Q: What does optB88-vdW//rev-vdW-DF2 give for the reaction AlH2(N(CH3)3)* → AlH2* + N(CH3)3* on Al-terminated θ-CuAl2(001) (remark: this method puts whole depositions too far uphill)?
A: The reaction energy with each species adsorbed separately is 0.04 eV.

Task: estimate the r2SCAN+rVV10//rev-vdW-DF2 result for the reaction Mo(NH)* → Mo* + NH* on Mo/N-terminated β-Mo2N(001) (remark: this method puts whole depositions too far uphill; the program warned about an electronic state).
Answer: reaction energy with each species adsorbed separately 0.25 eV

Task: estimate the rev-vdW-DF2 result for the reaction SiH2F* → SiH2* + F* on Si-terminated C49-TiSi2(021) (axes a < c < b) (remark: not checked against measurements).
Answer: reaction energy with each species adsorbed separately 0.08 eV

Q: What does r2SCAN on r2SCAN+rVV10 geometries give for the reaction Si-CH3 + HCl → Si-Cl + CH4 of one molecule with one Si-CH3 bond in porous OSG (SiCOH) with CH3/Si = 2/3 (Si$_{27}$C$_{18}$O$_{45}$H$_{54}$ cell) (at one 1.84 Å bond picked for a low transition state, with the attacked Si bonded to O at 1.61, O at 1.63, O at 1.63 and C at 1.84 Å, and the leaving C to 3 H and 1 Si at angles of 111°, 111° and 112° to the bond) (remark: the same calculation in r2SCAN+rVV10 missed its lab check on reaction energies; the glass is a bond-switching model)?
A: The reaction energy ΔE (from the isolated molecule and bare glass, byproduct released as gas, negative if favorable) is -1.10 eV.

Q: What does rev-vdW-DF2 give for the reaction CHC(CH)O* + O* → CHC(C)O* + OH* on Ru(10-15) (remark: not checked against measurements)?
A: The reaction energy with each species adsorbed separately is 0.11 eV.

Task: estimate the rev-vdW-DF2 result for the surface dissociation step PF$_3$* + * → PF$_2$* + F* on Al/Ni-terminated NiAl(110) (remark: not checked against measurements).
Answer: reaction energy with each species adsorbed separately -0.15 eV

Task: estimate the rev-vdW-DF2 on r2SCAN+rVV10 geometries result for the reaction Si-O + HF → Si-F + H-O of one molecule with one Si-O bond in carbon-doped oxide (SiCOH) with one CH3 per Si (amorphous Si$_{22}$C$_{22}$O$_{33}$H$_{66}$ model) (at one 1.63 Å bond picked as typical, with the attacked Si bonded to 3 O and 1 C, and the leaving O to 2 Si at an angle of 133° to the bond) (remark: the same calculation in r2SCAN+rVV10 missed its lab check on reaction energies; the glass is a bond-switching model).
Answer: Δ$_r$E relative to the infinitely separated molecule and glass, negative if exoergic -0.31 eV

Task: estimate the ωB97M-V//r2SCAN+rVV10 with a CCSD(T) cluster correction result for the etch step (*O)SiF3 + *Si-F → *O-*Si + SiF4(g) (SiF4 leaving, with a neighbour's F; once the site has reacted with 2 HF) on F-covered α-cristobalite SiO$_2$(101), 4.9 F per nm² (1.63 nm² cell) (remark: not checked against measurements).
Answer: reaction energy to the adsorbed products, before desorption 2.69 eV

Task: estimate the rev-vdW-DF2 result for the surface dissociation step CH$_3$OH* + * → CH$_2$OH* + H* on Ni/Si-terminated NiSi(111) (remark: not checked against measurements).
Answer: reaction energy with each species adsorbed separately -0.41 eV

Q: What does optB88-vdW//rev-vdW-DF2 give for the bond scission of adsorbed CH$_2$NH that gives CH$_2$N* and H* on copper (111) (remark: not checked against measurements)?
A: The reaction energy with each species adsorbed separately is 0.26 eV.

Q: What does rev-vdW-DF2 give for the surface dissociation step CH$_3$CH(CH$_3$)NC(CH$_3$)NC(CH$_3$)CH$_3$* + * → CH$_3$CH(CH$_3$)NC(CH$_3$)NC(CH$_2$)CH$_3$* + H* on Co/Si-terminated CoSi(100) (remark: not checked against measurements)?
A: The reaction energy with each species adsorbed separately is -0.32 eV.

Q: What does rev-vdW-DF2//r2SCAN+rVV10 give for the reaction O-H* + RuCpEt(CO)2 → O-RuEt(CO)2* + CpH (RuCpEt(CO)2 = dicarbonyl(cyclopentadienyl)(ethyl)ruthenium) on O-covered TiN(111) (1 ML O in the sites the next N layer would occupy), 1/3 of the O carrying H (0.93 nm² cell) (remark: not checked against measurements)?
A: The E(separated products) − E(separated reactants) is 0.05 eV.

Q: What does r2SCAN+rVV10//rev-vdW-DF2 give for the reaction TaH3(Cp)* → TaH2(Cp)* + H* on Si-terminated TaSi2(10-12) (remark: this method puts whole depositions too far uphill; the surface itself rearranges)?
A: The reaction energy with each species adsorbed separately is -0.70 eV.

Task: estimate the optB88-vdW//r2SCAN+rVV10 result for the reaction Ru(tmm)(CO)3 → Ru(tmm)(CO)2* + CO (Ru(tmm)(CO)3 = tricarbonyl(trimethylenemethane)ruthenium) at a full inhibitor layer of acetic acid (bound by AcOH + OH* → C2H3O2* + H2O; 3.4 per nm²), less one molecule per cell, on model native oxide of W: a-WO$_3$, 4.1 OH nm⁻² (1.46 nm² cell) (remark: not checked against measurements; one patch of a glass that a learned potential made).
Answer: energy change of reaction from isolated reactants to adsorbed products 0.38 eV

Task: estimate the HSE06-D3(BJ)//r2SCAN+rVV10 result for the reaction O-H* + O-HfCl3* → (O)2HfCl2* + HCl (later ligand exchange; following O-H* + HfCl4 → O-HfCl3* + HCl; the grafted Hf is bonded to two O and one OH of the surface) on hydroxylated ZrO$_2$ (monoclinic) (001), 7.5 bridging OH/nm^2 (1.07 nm² cell) (remark: not checked against measurements).
Answer: overall reaction energy, products separated 2.34 eV, reaction energy to separated products at the most favorable site found 1.56 eV, reaction energy to the adsorbed products, before desorption 1.86 eV and energy of desorption of the gaseous product 0.48 eV

Q: What does optB88-vdW//r2SCAN+rVV10 give for the reaction HfCl4 → HfCl3* + Cl* at a full inhibitor layer of 3-hexyne (bound by hexyne + H* → C6H11*; 2.5 per nm²) on amorphous HfO2 with 6.7 OH per nm² (1.19 nm² cell) (remark: not checked against measurements; includes a rearrangement of the surface; one patch of a glass that a learned potential made)?
A: The energy change of reaction from isolated reactants to adsorbed products is -1.17 eV.

Task: estimate the rev-vdW-DF2 result for the elementary step CCCC_ad → 2 C2_ad on Al-terminated RuAl(100) (remark: not checked against measurements).
Answer: reaction energy with each species adsorbed separately 0.07 eV

Q: What does RPBE//rev-vdW-DF2 give for the reaction Co(acac)* → Co* + acac* on Al/Co-terminated CoAl(110) (acac: acetylacetonate) (remark: this method puts whole depositions too far uphill; the program warned about an electronic state; may include the slab's own magnetism)?
A: The reaction energy with each species adsorbed separately is 0.20 eV.

Q: What does HSE06-D3(BJ)//r2SCAN+rVV10 give for the reaction [C5H7O2]* + AlMe2(OiPr) → Me* + [C5H7O2]AlMe(OiPr)* (AlMe2(OiPr) = isopropoxodimethylaluminium) at a full inhibitor layer of acetylacetone (enol) (bound by Hacac + OH* → C5H7O2* + H2O; 3.6 per nm²) on a-Al$_2$O$_3$ (7.2 OH/nm²) (1.11 nm² cell) (remark: not checked against measurements; a product has no bond to the surface, and might desorb; one patch of a glass that a learned potential made; the slab has a lower form)?
A: The energy change of reaction from isolated reactants to adsorbed products is -2.44 eV.

Q: What does RPBE//rev-vdW-DF2 give for the reaction Ti(CH3CH(CH2)CH3)(N(CH3)2)2Cl* + H* → Ti(N(CH3)2)2Cl* + CH3CH(CH3)CH3* on Al-terminated Al3Ti(110) (remark: this method puts whole depositions too far uphill)?
A: The reaction energy with each species adsorbed separately is -1.76 eV.

Q: What does rev-vdW-DF2 give for the surface dissociation step CH$_3$CNCH$_3$* + * → CH$_3$CNCH$_2$* + H* on Al/Ir-terminated IrAl(110) (remark: not checked against measurements)?
A: The reaction energy with each species adsorbed separately is 0.45 eV.

Task: estimate the r2SCAN+rVV10//rev-vdW-DF2 result for N$_2$H$_4$* + Cl* -> NH$_2$NH* + HCl* on W (110) (remark: not checked against measurements).
Answer: reaction energy with each species adsorbed separately 1.15 eV

Task: estimate the r2SCAN+rVV10//rev-vdW-DF2 result for the reaction acac* + HI* → Hacac* + I* on Co(0001) (Hacac: acetylacetone (enol), acac: acetylacetonate) (remark: not checked against measurements).
Answer: reaction energy with each species adsorbed separately -1.30 eV

Task: estimate the r2SCAN+rVV10//rev-vdW-DF2 result for CH$_3$C(CH$_2$)NC* + O* -> CH$_3$C(CH)NC* + OH* on Ni (111) (remark: not checked against measurements).
Answer: reaction energy with each species adsorbed separately -0.09 eV